- SrMnTiSe4 [Imma]: DFT (PBEsol) energy of formation -0.97 eV/atom